formula, case, theory, Cu-N bond length to the leaving ligand in the reactant [Å], total bond order to the leaving ligand (Wiberg-Mayer analysis), relaxed stretching force constant of the bond being broken [N/m], net Bader charge on the leaving group in the reactant [e], unrelaxed electronic dissociation energy [kJ mol⁻¹]
gas-phase reaction Cu(hfac)2(NCMe) → Cu(hfac)2 + MeCN, "NCMe: acetonitrile, hfac: hexafluoroacetylacetonato", PBE0-D3(BJ), 2.418, 0.09, 17, 0.04, 52
gas-phase reaction Cu(nacnac)(NCMe) → Cu(nacnac) + MeCN, "NCMe: acetonitrile, nacnac: N,N'-dimethyl-2,4-pentanediiminato", PBE0-D3(BJ), 1.831, 0.39, 172, -0.06, 120